Simulation summary

* strontium aluminum niobate [P4/mmm], -0.8% isotropic strain within the (001) plane: optB88-vdW energy relative to the unstrained cell 1.881 meV/atom, mean in-plane stress, positive in tension -3.105 GPa
* tin monoxide [Pmn21], uniaxial [001] strain of +1%, laterally clamped: PET-OMat-S+D3(BJ) (machine-learned potential) energy relative to the unstrained cell 0.037 meV/atom, uniaxial stress, positive in tension 0.093 GPa